Calculated properties

* CuCd2InS4 (I-42m, tetragonal): DFT-HSE06 net spin moment 0.0 μ_B/atom
* Sc2N (Fd-3m): DFT-r2SCAN net spin moment 0.0 μ_B/atom
* Tl2GeO3 (Cmc2_1, orthorhombic): DFT-r2SCAN net spin moment 0.0 μ_B/atom
* PrZnSbO (P4/nmm, tetragonal): DFT-r2SCAN (remark: 4f moments left out) net spin moment 0.0 μ_B/atom